DFT results

1. BaCaNi2Si2 (P4mm): HSE06 hybrid DFT average volume per atom 23.3 Å3/atom
2. Hg5Se2Te3 (R3m), -0.75% uniaxial deformation along [1-100]: HSE06 hybrid DFT average volume per atom 32.9 Å3/atom
3. SnGe3 (Cm): GFN1-xTB (tight binding) average volume per atom 26.2 Å3/atom
4. CaScCu2Si2 (P-3m1): HSE06 hybrid DFT average volume per atom 17.9 Å3/atom